Computed values

With r2SCAN meta-GGA, we obtain for Ag1 Cu2 Sb1 Te4 in I-42m (ε_biax = -1.5% in the (110) plane) a strain along the (110) plane normal of 1.357 %. With r2SCAN meta-GGA, we obtain for Ge1 O8 Zr3 in I-42m (ε_biax = +2% in the (110) plane) a strain along the (110) plane normal of -1.548 %. Calculations on Cd1 Mg1 Sc8 Zr2 in I4/mmm (ε_biax = +1.6% in the (110) plane) with r2SCAN meta-GGA yield a strain along the (110) plane normal of -0.913 %. Calculations on TaRu5Si4 in P4/mmm (-0.75% biaxial strain in the (110) plane) with r2SCAN meta-GGA yield a strain along the (110) plane normal of 0.786 %. With r2SCAN meta-GGA, we obtain for Al1 H1 O3 Sr2 in I4mm (ε_biax = +3% in the (110) plane) a strain along the (110) plane normal of -0.808 %. Calculations on Fe1 Mn3 Ni2 in P4/mmm (ε_biax = -3% in the (110) plane) with r2SCAN meta-GGA yield a strain along the (110) plane normal of 3.603 %. With r2SCAN meta-GGA, we obtain for B1 Co1 Pt1 Y2 in P4/mmm (ε_biax = +3% in the (110) plane) a strain along the (110) plane normal of -2.616 %. Calculations on B3N2P in I-4m2 (-0.75% biaxial strain in the (110) plane) with r2SCAN meta-GGA yield a strain along the (110) plane normal of 0.323 %. With r2SCAN meta-GGA, we obtain for Cd1 Mg4 S4 Se1 in I-4m2 (ε_biax = -4.5% in the (110) plane) a strain along the (110) plane normal of 5.760 %. With r2SCAN meta-GGA, we obtain for Si7C in P-4m2 (-0.8% biaxial strain in the (110) plane) a strain along the (110) plane normal of 0.573 %. Calculations on chalcopyrite copper indium ditelluride (ε_biax = -1% in the (110) plane) with HSE06 hybrid DFT yield a strain along the (110) plane normal of 0.755 %. With r2SCAN meta-GGA, we obtain for La1 Ni1 Sb2 in P4/nmm (ε_biax = -0.5% in the (110) plane) a strain along the (110) plane normal of 0.411 %. Calculations on K2NiF4-type distrontium titanate (ε_biax = +1.5% in the (110) plane) with r2SCAN meta-GGA yield a strain along the (110) plane normal of -0.916 %. Calculations on Ag1 C2 K1 in P4/mmm (ε_biax = -2.25% in the (110) plane) with HSE06 hybrid DFT yield a strain along the (110) plane normal of 0.643 %. Calculations on Ni3 Sn1 in I4/mmm (ε_biax = -3% in the (110) plane) with r2SCAN meta-GGA yield a strain along the (110) plane normal of 3.958 %. With r2SCAN meta-GGA, we obtain for cristobalite-type germanium oxide in P4_12_12 (ε_biax = +3% in the (110) plane) a strain along the (110) plane normal of -1.555 %. With r2SCAN meta-GGA, we obtain for As1 F5 O1 Rb2 in I4mm (ε_biax = -1% in the (110) plane) a strain along the (110) plane normal of 1.009 %. With r2SCAN meta-GGA, we obtain for Se1 Si2 Te1 Zr2 in P4mm (ε_biax = +1% in the (110) plane) a strain along the (110) plane normal of -0.295 %. With r2SCAN meta-GGA, we obtain for Au1 Pd1 Ti1 in I4mm (ε_biax = -0.5% in the (110) plane) a strain along the (110) plane normal of 0.331 %. With r2SCAN meta-GGA, we obtain for Cu1 Mo1 Ni1 Ti3 in I4/mmm (ε_biax = -1% in the (110) plane) a strain along the (110) plane normal of 1.183 %. With r2SCAN meta-GGA, we obtain for Co1 Fe2 Ni2 Pt1 in P4mm (ε_biax = -2.4% in the (110) plane) a strain along the (110) plane normal of 3.793 %. With r2SCAN meta-GGA, we obtain for tetragonal perovskite strontium hafnium oxide (ε_biax = +1.5% in the (110) plane) a strain along the (110) plane normal of -0.735 %. Calculations on CuAl2-type AgIn2 (ε_biax = -3% in the (110) plane) with r2SCAN meta-GGA yield a strain along the (110) plane normal of 4.303 %. With r2SCAN meta-GGA, we obtain for vanadium diantimonide (VSb2) in I4/mcm (ε_biax = -1% in the (110) plane) a strain along the (110) plane normal of 0.547 %. Calculations on Si2 Sn1 in I4_1/amd (ε_biax = -0.8% in the (110) plane) with r2SCAN meta-GGA yield a strain along the (110) plane normal of 0.637 %. Calculations on ScAl5N6 in P-4m2 (-0.8% biaxial strain in the (110) plane) with r2SCAN meta-GGA yield a strain along the (110) plane normal of 0.889 %. Calculations on AZTS (Ag2ZnSnS4) in I-42m (ε_biax = -1% in the (110) plane) with HSE06 hybrid DFT yield a strain along the (110) plane normal of 0.893 %. With HSE06 hybrid DFT, we obtain for ScAlN2 in I41/amd (-1.5% biaxial strain in the (110) plane) a strain along the (110) plane normal of 0.773 %. With r2SCAN meta-GGA, we obtain for rutile stannic oxide in P4_2/mnm (ε_biax = +3.6% in the (110) plane) a strain along the (110) plane normal of -1.301 %. With HSE06 hybrid DFT, we obtain for germanium(IV) sulfide (GeS2) in I-42d (ε_biax = +1.2% in the (110) plane) a strain along the (110) plane normal of -1.083 %. Calculations on Hf3Si2 in P4/mbm (-3% biaxial strain in the (110) plane) with r2SCAN meta-GGA yield a strain along the (110) plane normal of 2.153 %. With r2SCAN meta-GGA, we obtain for Co1 Si2 W1 Zr1 in I-4m2 (ε_biax = -3% in the (110) plane) a strain along the (110) plane normal of 2.519 %.